DFT results

## Na₆P₄W (P6₃mc)
HSE06 results
theoretical widest gap near the Fermi level: 1.889 eV
theoretical gap between filled and empty levels: 1.889 eV